The (010) surface plane of AgCs2CuO4 (Amm2, no. 38) (13.0 Å film) was studied in r2SCAN meta-GGA, where its EA equals 2.9 eV.
Pd2Sc2Sn (P4/mbm, no. 127) was studied in HSE06 hybrid DFT, where its density of states within about 0.4 eV of the Fermi energy equals 0.383 states/eV per atom.
Within DFT-LDA, strontium incorporated on the calcium sublattice (Sr_Ca) in CaCuSb (P6_3/mmc, no. 194) (1 in 8) is found to have a substitution energy of 0.0 eV.
Within PET-OMat-S (machine-learned potential), B4Co3Fe (Cm, no. 8) is found to have a heat of formation of -0.4 eV/atom.
Within DFT (PBEsol), the (001) surface of Au3In (Pmmn) (10.3 Å film) (remark: doubtful) is found to have a vacuum work function of 4.8 eV.
Within r2SCAN meta-GGA, GaTaV (Imma, no. 74) is found to have a volume per atom of 15 Å^3/atom.
The (100) surface of LaS2 (Pnma) (12.1 Å film) was studied in r²SCAN+D3(BJ)-ATM, where its EA equals 3.5 eV.
Within PET-OMat-S+D3(BJ) (machine-learned potential), scandium incorporated on the hafnium sublattice (Sc_Hf) in HfSSe3Zr (P-3m1, no. 164) (1 in 8) is found to have a substitution energy of 0.1 eV.
ZnTa2SO5 (Amm2) (close pair) was studied in HSE06 hybrid DFT, where its theoretical largest spacing between adjacent energy levels near the Fermi level equals 2.299 eV, its theoretical HOMO-LUMO gap equals 2.299 eV and its pair interaction energy E_int (negative values indicate attraction) equals -0.873 eV.
Ag4Cu (P4/nmm) was studied in HSE06 hybrid DFT (remark: doubtful: it includes the strain energy of another functional's geometry), where its heat of formation equals 0.0 eV/atom.
ZrRh5Al4 (P4/mmm) was studied in HSE06 hybrid DFT, where its theoretical VBM–CBM gap equals 0.0 eV.
Within HSE06 hybrid DFT, a neutral barium interstitial (Ba_i) in BaCs2Sn2Te4 (C2/m, no. 12) (27-atom cell, from the pure elements) is found to have an E_f of -0.5 eV.
Cd substituting for Al in CrCuAl (P4/nmm) (1 in 8) was studied in HISS, where its density of states within about 0.4 eV of the Fermi energy equals 0.206 states/eV per atom.
Within GFN1-xTB (tight binding), gallium incorporated on the tin sublattice (Ga_Sn) in CGe3Si3Sn (R3m, no. 160) (1 in 4) is found to have a density of states within about 0.4 eV of the Fermi energy of 0.213 states/eV per atom.
Within HISS, Te substituting for Ta in NiTa2O6 (P42/mnm) (1 in 8) (remark: doubtful: the moment doesn't fit the electron count, so bands are partly filled on this k-mesh) is found to have a theoretical largest spacing between adjacent energy levels near the Fermi level of 2.876 eV, a theoretical HOMO-LUMO gap of 0.000 eV, a net spin magnetic moment per cell of 8 μ_B and a maximum atom-resolved spin moment of 1.781 μ_B.
CsRbTe3 (Cmc2_1, no. 36) was studied in DFT (PBEsol), where its CBM effective mass equals 0.57 m_0.
Within DFT (PBEsol), Pt4Si4Ti3 (Immm, no. 71) is found to have a bulk modulus K of 203 GPa.
HfSeTe3Zr (P1, no. 1) was studied in r2SCAN meta-GGA, where its density of states within about 0.4 eV of the Fermi energy equals 0.179 states/eV per atom.
Within DFT (PBEsol), a (100)-oriented slab of Al8Mo2Nb (about 14 Å thick (on the ordered crystal's own axes), with Co for the outermost Al) is found to have a magnetic moment per atom of 0.1 μ_B/atom.
Within GAM, Pb6Se5Te (C2/m, no. 12) (remark: doubtful) is found to have a directional harmonic mean hole mass ⟨1/mh*⟩⁻¹ of 0.139 m_0.
Within HISS, Sn substituting for Zr (site 2 of 4) in Zr4NbC2N3 (R3m) (6.25% Sn) (remark: doubtful: the cells may differ in a second way, such as a distortion that only some of them made, so their differences needn't come from the stated change) is found to have a density of states within about 0.4 eV of the Fermi energy of 0.159 states/eV per atom.
The (100) surface of In5PAs2Sb2 (I-4m2) (6.6 Å film) was studied in HSE06 hybrid DFT, where its theoretical VBM–CBM gap equals 0.7 eV.
Within DFT (PBEsol), La2N8Na4ReTc (C2, no. 5) is found to have a CBM effective mass of 0.81 m_0.
The (10-10) surface plane of C2MoV (P-3m1, no. 164) (7.4 Å film) was studied in DFT-LDA, where its vacuum work function equals 4.9 eV.